Simulation summary

According to rev-vdW-DF2, a neutral S-site vacancy (5-fold site) in La4MgOS6 in P6_3mc (24-atom cell, from the pure elements) (remark: doubtful: it includes the strain energy of another functional's geometry) has a formation enthalpy of 4.33 eV.